{"compound": "ordered InTe0.5Se0.5", "space_group": "P63mc, #186", "method": "r²SCAN+D3(BJ)", "theoretical band gap [eV]": 0.6}
{"compound": "Rb2GeClBr3", "space_group": "Immm", "system": "(100) surface, 10.3 Å film", "method": "PBEsol", "electron affinity [eV]": 3.2}
{"compound": "Sc2Ag2HfZrS8", "space_group": "C2/m", "method": "LC-ωPBE", "remark": "doubtful: it includes the strain energy of another functional's geometry", "energy of mixing from ScAgZrS4 and ScAgHfS4 in the Imma structure [meV/atom]": 0.051}
{"compound": "ilmenite-type NaMnCl3", "system": "V_Na[0], 30-atom cell, chemical potentials of the pure elements", "method": "PBEsol", "formation energy [eV]": 3.1}
{"compound": "BaNi2Si", "space_group": "Pmmn", "system": "(100) surface, 10.0 Å film", "method": "TM", "density of states within about 0.2 eV of the Fermi level [states/eV per atom]": 0.623}
{"compound": "CoNi4Cu", "space_group": "P4/mmm, #123", "method": "SevenNet-l3i5 (machine-learned potential)", "remark": "without LO-TO splitting", "highest zone-center phonon [cm-1]": 325}
{"compound": "ordered Hf0.6Ti0.4Se2", "space_group": "C2/m, #12", "system": "isolated sheet, 1 monolayer", "method": "r²SCAN+D3(BJ)-ATM", "electron affinity [eV]": 5.3}
{"compound": "RbLi2BiCl6", "space_group": "R-3, #148", "system": "Sb_Bi, 1/4 substitution", "method": "r²SCAN+rVV10", "remark": "doubtful: it includes the strain energy of another functional's geometry", "substitution energy [eV]": 0.8}